DFT results

We ran DFT-HSE06 on the lithium-nitrogen pair (Li_{Mg}–N_{O}) in periclase (MgO) (charge 0, spin 1, about C2v symmetry, nucleus: Mg with 5 O at 2.00 to 2.09 Å and 1 N at 2.25 Å, 2.25 Å from the atom with the most spin) (remark: the isotropic part lacks core polarization) and found that its isotropic part of the ²⁵Mg hyperfine tensor is 0.67 MHz and its axial component b of the ²⁵Mg hyperfine tensor (A∥ = A_iso + 2b) is -0.81 MHz.